Simulation summary

| Compound | Space group | System | Theory | ∠O–O–Si [°] |
|---|---|---|---|---|
| bixbyite In2O3 | Ia-3 | substitutional silicon on the indium site adjacent to the oxygen self-interstitial, charge +1, C1 symmetry, atom: the defect's O, with 1 O and 1 Si as neighbours | r2SCAN | 122 |